crystal, space group, case, theory, remark, result
4H-SiC, P63mc, "P on C's site next to a vacancy of Si, on the hexagonal site of C and the quasi-cubic site of Si, net spin 1 μB at charge -2 and 0 μB at charge -3, in a metastable form at charge -3", HISS, the same atoms are lower as another defect; such values missed their lab check, "vertical optical emission energy, conduction band to defect, charge -2 before capture 0.18 eV; vertical optical transition energy for electron ionization at q = -3 1.01 eV; E_em^vert (h⁺ capture, initial q = -3) 2.67 eV; vertical hole photoionization energy of the defect in charge state -2 3.50 eV"
the gas-phase reaction InMe2(NHMe) → InHMe2 + HN=CH2, -, -, r2SCAN-D4//PBE0-D3(BJ), not checked against measurements; the saddle lies below the separated products, "enthalpy of activation, ΔH‡, at T = 298 K for one step 124.8 kJ/mol"